DFT results

When a neutral Cu vacancy (site 1 of 3) in Cu2O3 in Cmmm (30-atom cell, Cu-rich) is calculated with GAM (remark: doubtful: it includes the strain energy of another functional's geometry), the E_f is 4.2 eV.

We ran CHGNet 0.3.0 (machine-learned potential) on the (010) surface of YSeO3F in #11 (14.0 Å film) and found that its surface energy is 0.3 J/m2.

We ran TM on Pt3Ga in #140 and found that its density of states within about 0.2 eV of the Fermi energy is 0.538 states/eV per atom.

We ran r²SCAN on the neutral point defect Se_Cl in Ni3Se4O10Cl2 in #12 (38-atom cell) (remark: not the ground state) and found that its net magnetic moment of the simulation cell (spin only) is 11 μB and its maximum site-projected spin moment is 1.677 μB.

When the point defect As_Ti (site 2 of 2) in D024 TiPd3 (25% As) is calculated with EV93, the density of states within about 0.4 eV of the Fermi energy is 0.529 states/eV per atom.

When the neutral point defect Va_Y (site 1 of 2) in Y6SbTe3S2 in #12 (36-atom cell, from the pure elements) is calculated with r2SCAN+SOC (remark: doubtful: it includes the strain energy of another functional's geometry), the E_f is 1.2 eV.

We ran vdW-DF2 on Cr2Pd3Pt5 in Pm (remark: not the ground state; doubtful: it includes the strain energy of another functional's geometry) and found that its alloy formation enthalpy from the I4/m parent compounds CrPd4 and CrPt4 is -13.96 meV/atom.

When Ta2NbC3 in #63 is calculated with r²SCAN, the theoretical Eg is 0.0 eV.

We ran GW (G0W0@r2SCAN) on Ga8S8Te3Se in Pmm2 and found that its theoretical Eg is 3.5 eV.

We ran r²SCAN on a neutral Ni vacancy in ScIrNiIn in F-43m (32-atom cell) and found that its density of states within about 0.4 eV of the Fermi energy is 0.536 states/eV per atom.

We ran r2SCAN+rVV10 on the point defect Pb_Li in LiBaBO3 in #14 (1 in 4) and found that its net magnetic moment of the simulation cell (spin only) is 1 μB and its maximum site-projected spin moment is 0.138 μB.

When AuCu3-type YbPd3 is calculated with PET-OMat-S (machine-learned potential), the B0 is 131 GPa.